Calculations on orthorhombic ordered In$_{0.5}$Ga$_{0.5}$Sb [C222, #21] with r²SCAN yield an electronic density of states near the Fermi level (within about 0.2 eV) of 0.366 states/eV per atom and an average v$_{F}$ of 11.17 10⁵ m/s.

With GGA-PBEsol, we obtain for Ir4ZrGa3 [Im-3m] an electronic density of states near the Fermi level (within about 0.2 eV) of 0.615 states/eV per atom.